We ran LAK on r²SCAN geometries on an O atom (bonded to 3 Ga; 2.71 Å from the defect) at an O vacancy holding two H (charge +2; as one H on metal and a hydroxyl; the missing O was bonded to 3 Ga; nearest metals Ga at 1.8 Å, Ga at 1.9 Å, Ga at 2.2 Å, Ga at 3.4 Å and Ga at 3.7 Å) in amorphous ternary oxide containing gallium and zinc in a mole ratio of 5 to 1 (remark: such values missed their lab check; a learned potential made the glass) and found that its C_Q(¹⁷O) is 5.18 MHz.
We ran HSE06 on r²SCAN geometries on an O atom (bonded to 1 Ga and 2 Zn at 1.85 to 1.97 Å) in a-InGaZnO4 (low density, 5.53 g/cc) (no defects, quench #3) (remark: such values missed their lab check; a learned potential made the glass) and found that its C_Q(¹⁷O) is 4.98 MHz.
We ran r2SCAN on an O atom (bonded to 2 In and 2 Zn; 2.97 Å from the defect) at an O vacancy (charge 0; the missing O was bonded to 1 In, 1 Ga and 1 Zn; nearest metals Ga at 1.5 Å, Zn at 1.6 Å, In at 2.2 Å, Zn at 3.3 Å and Zn at 3.4 Å) in a-InGaZnO (In:Ga:Zn = 2:1:2) (remark: such values missed their lab check; a learned potential made the glass) and found that its C_Q(¹⁷O) is 2.93 MHz and its asymmetry η_Q of the quadrupole coupling tensor is 0.84.
We ran r2SCAN on an O atom (bonded to 2 In and 2 Zn at 2.01 to 2.19 Å) in amorphous In-Zn oxide (In:Zn = 1:1) (defect-free, quenched sample 1) (remark: such values missed their lab check; a learned potential made the glass) and found that its C_Q(¹⁷O) is 2.55 MHz and its asymmetry η_Q of the quadrupole coupling tensor is 0.31.
We ran LAK on r²SCAN geometries on an O atom (bonded to 1 Ga and 3 Zn; 2.57 Å from the defect) at an O vacancy (charge 0; the missing O was bonded to 1 Ga and 2 Zn; nearest metals Ga at 1.6 Å, Zn at 1.7 Å, Zn at 2.4 Å, Zn at 2.8 Å and Zn at 2.8 Å) in amorphous Ga-Zn oxide (Ga:Zn = 1:5) (remark: such values missed their lab check; a learned potential made the glass) and found that its C_Q(¹⁷O) is 2.00 MHz.
We ran LAK on r²SCAN geometries on an O atom (bonded to 2 Ga and 1 Zn; 2.71 Å from the defect) at interstitial H (charge -1; as H on metal; nearest metals Zn at 1.7 Å, Zn at 1.9 Å, Ga at 2.4 Å, Ga at 3.2 Å and Zn at 3.3 Å) in amorphous ternary oxide containing gallium and zinc in a mole ratio of 1 to 1 (remark: such values missed their lab check; a learned potential made the glass; usually not the lowest form at this charge) and found that its C_Q(¹⁷O) is 4.94 MHz.
We ran r2SCAN on an O atom (bonded to 1 In, 1 Ga and 1 Zn; to 1 In, 1 Ga and 2 Zn without the defect; 3.50 Å from the defect) at interstitial H (charge -1; as a hydroxyl; nearest metals Zn at 2.5 Å, Ga at 2.9 Å, In at 2.9 Å, Ga at 2.9 Å and In at 3.0 Å) in amorphous In-Ga-Zn oxide (In:Ga:Zn = 3:1:2) (remark: such values missed their lab check; a learned potential made the glass; it may ionize in a larger cell; metals trap two of the electrons, and in HSE06 such forms are almost never as stable as charge +1) and found that its C_Q(¹⁷O) is -3.13 MHz and its asymmetry η_Q of the quadrupole coupling tensor is 0.72.
When an O atom (neighbours In at 2.06 Å (which has 4 O), In at 2.20 Å (6 O), In at 2.20 Å (6 O), In at 2.42 Å (5 O); 2.83 Å from the defect) at an O vacancy (charge 0; the missing O was bonded to 2 In and 1 Ga; nearest metals Ga at 1.8 Å, In at 2.1 Å, In at 2.6 Å, In at 3.1 Å and In at 3.2 Å) in a-InGaZnO (In:Ga:Zn = 10:1:1) is calculated with LAK on r²SCAN geometries (remark: such values missed their lab check; a learned potential made the glass; it may ionize in a larger cell), the C_Q(¹⁷O) is -2.42 MHz and the asymmetry η_Q of the quadrupole coupling tensor is 0.28.
We ran HSE06 on r²SCAN geometries on an O atom (bonded to 2 In and 2 Zn; 2.62 Å from the defect) at an O vacancy holding two H (charge 0; as two H on metals; the missing O was bonded to 2 In and 2 Zn; nearest metals Zn at 1.9 Å, Zn at 2.3 Å, In at 2.4 Å, In at 2.6 Å and Zn at 2.7 Å) in amorphous ternary oxide containing indium and zinc in a mole ratio of 1 to 3 (remark: such values missed their lab check; a learned potential made the glass; includes a lasting rearrangement of the glass) and found that its C_Q(¹⁷O) is 3.50 MHz.
We ran r2SCAN on an O atom (bonded to 3 Ga; 3.52 Å from the defect) at interstitial H (charge -1; as H on metal; nearest metals Ga at 1.5 Å, Ga at 3.0 Å, Ga at 3.1 Å, Ga at 3.1 Å and Ga at 3.2 Å) in amorphous Ga2O3 (remark: such values missed their lab check; a learned potential made the glass; usually not the lowest form at this charge; the sign means little, as η is near 1) and found that its C_Q(¹⁷O) is 4.51 MHz and its asymmetry η_Q of the quadrupole coupling tensor is 0.94.
We ran r2SCAN on an O atom (bonded to 2 In and 1 Ga; to 3 In and 1 Ga without the defect; 3.40 Å from the defect) at an O vacancy holding two H (charge +2; as one H on metal and a hydroxyl; the missing O was bonded to 2 Ga and 1 Zn; nearest metals Ga at 1.8 Å, Ga at 1.9 Å, Zn at 2.1 Å, Ga at 2.5 Å and Ga at 3.7 Å) in a-InGaZnO (In:Ga:Zn = 2:1:1) (remark: such values missed their lab check; a learned potential made the glass) and found that its C_Q(¹⁷O) is -4.15 MHz and its asymmetry η_Q of the quadrupole coupling tensor is 0.72.
When an O atom (bonded to 2 In and 1 Ga; 3.58 Å from the defect) at interstitial H (charge -1; as H on metal; nearest metals Zn at 1.7 Å, Ga at 1.9 Å, Zn at 2.6 Å, Ga at 2.9 Å and In at 3.0 Å) in amorphous In-Ga-Zn oxide (In:Ga:Zn = 1:2:1) is calculated with r2SCAN (remark: such values missed their lab check; a learned potential made the glass; usually not the lowest form at this charge; includes a lasting rearrangement of the glass), the C_Q(¹⁷O) is 5.33 MHz and the asymmetry η_Q of the quadrupole coupling tensor is 0.55.